Calculations on P_N (site 4 of 6) in ScGa2Al3N6 [P3m1, No. 156] (1/18 substitution) with OFR2 (remark: doubtful: it includes the strain energy of another functional's geometry) yield a substitutional energy of 2.8 eV.

Calculations on Ag4Al3 [Cm, No. 8] with DFT (PBEsol) yield a mean density of states in a window of roughly ±0.2 eV centred on EF of 0.315 states/eV per atom.

Calculations on the (101) surface of Pd2Ge [I4/mmm, No. 139] (13.3-Å-thick slab) with r2SCAN meta-GGA yield a mean density of states in a window of roughly ±0.2 eV centred on EF of 0.282 states/eV per atom.

With r2SCAN meta-GGA, we obtain for Zn_Al (site 2 of 2) in Ga2AlAs3 [R3, No. 146] (1/4 substitution) a substitutional energy of 1.2 eV.